formula & symmetry & case & method & remark & result \\
\hline
tetragonal CuRuZn2 & I4/mmm & - & r2SCAN & - & E_form -0.07 eV atom⁻¹ \\
LiMgGaAlPbBi & Pm & - & r2SCAN & - & calculated density 6.23 g cm⁻³; formation energy with respect to competing phases 44 meV/atom; E_coh per atom 2.70 eV atom⁻¹; density of states at the Fermi level 0.21 per eV per atom \\
tetragonal CoGa6O & P-4 & - & r2SCAN & - & calculated density 6.50 g cm⁻³; formation energy with respect to competing phases 117 meV/atom; E_coh per atom 3.49 eV atom⁻¹; density of states at the Fermi level 0.29 per eV per atom \\
monoclinic N5Nb2ScZn & C2/m & - & r2SCAN & - & calculated density 5.67 g cm⁻³; formation energy with respect to competing phases 109 meV/atom; E_coh per atom 5.79 eV atom⁻¹; density of states at the Fermi level 0.13 per eV per atom \\
cubic CoNi3Si8 & Pm-3m & - & PBEsol+DMFT at 600 K with a fixed double counting, paramagnetic & - & PM-state E_gap (DMFT) 0.0 eV; m*/m_band (DMFT) 1.08; γ_DMFT per f.u. 5.2 mJ/(mol K²); equal-time local moment from DMFT 1.28 Bohr magnetons; DMFT persistent local moment 0.03 Bohr magnetons \\
orthorhombic FeGaO6Sc2 & Pna21 & - & r2SCAN+U & - & net magnetic moment μ 0.00 μ_B/atom \\
tetragonal Co8Si & I4/mmm & - & r2SCAN & - & volume 10.9 Å3/atom \\
rhombohedral B6Er2Mn3Rh4 & R-3m & - & r2SCAN & - & calculated density 8.84 g cm⁻³; formation energy with respect to competing phases 225 meV/atom; density of states at the Fermi level 0.44 per eV per atom \\
tetragonal Mg4O5V & I4/mmm & - & r2SCAN+U & - & spin-spiral stabilization energy relative to the most stable collinear configuration 0.0 meV per magnetic atom; relative reduction in the energy cost of a spin twist due to competing magnetic couplings 100 %; deviation from collinearity of the nearest mutually rotated spins in the spin spiral 0.00 degrees; spin rotation per unit length along the spiral propagation direction 0 ° per nm \\
TiRuTeO7 & P21212 & - & r2SCAN+rVV10 & - & E_form -1.77 eV atom⁻¹ \\
FeOsO4 & P21212 & transition: Néel & HSE06 fit to orders & - & molecular-field Néel point (HSE06 fit to ordered spin states) 1166 K; Curie–Weiss temperature ΘCW from a spin-model fit to HSE06 energies of magnetic orders -817 K \\
monoclinic Fe2O3Rb2 & Cm & - & r2SCAN+U & - & net magnetic moment μ 0.00 μ_B/atom \\
MgHg3O4 & P-1 & - & r2SCAN+rVV10 & - & E_form -1.07 eV atom⁻¹ \\
PtCu2P2 & P1 & - & r2SCAN+rVV10 & - & calculated band gap 0.00 eV \\
BaW2O6 & C2/m & - & r2SCAN+U & the magnetic order is undecided & max. atomic moment 0.45 Bohr magnetons; Js 0.17 T; energy by which FM order is favored over the best competing order 0.0 meV per magnetic atom \\
triclinic F8SeSi & P-1 & - & r2SCAN+rVV10 & - & E_form -2.60 eV atom⁻¹ \\
trigonal CoF6Sb & P-3 & - & r2SCAN+U+rVV10 & - & calculated density 4.35 g cm⁻³; formation energy with respect to competing phases 54 meV/atom \\
monoclinic NbPSeTe3 & C2/c & - & r2SCAN+rVV10 & - & volume 26.1 Å3/atom \\
monoclinic Co3RhSi2 & P21/m & - & r2SCAN & - & net magnetic moment μ 0.54 μ_B/atom \\
hexagonal Fe11Nb6Zr2 & P-6m2 & - & r2SCAN & - & net magnetic moment μ 1.15 μ_B/atom \\
orthorhombic BMn2O4 & Pnma & - & r2SCANh & - & calculated band gap 2.00 eV \\
tetragonal Au2CaMo4 & I4/mmm & - & r2SCAN & - & calculated band gap 0.00 eV \\
orthorhombic B4MnNb2 & Immm & double counting: fixed, bands: r2scan, kelvin: 600 & r2SCAN+DMFT at 600 K with a fixed double counting & - & magnetic-ion PDOS normalized to the total DOS at the poorer DMFT gap edge (0 when the gap is absent or determined by a wide band) 0.00 % \\
rhombohedral Ge2SbTe2 & R3m & - & vdW-DF3-opt2 & - & volume 28.2 Å3/atom \\